We ran DFT (r2SCAN) on Y₃LiAl₂ intermetallic in P4/mmm and found that its D_calc is 3.734 g/cm³, its mean nearest-neighbor separation is 3.122 Å, its unit-cell parameter a is 3.588 Å, its lattice parameter c is 11.31 Å and its average distance from the Y site to its first coordination shell is 3.289 Å.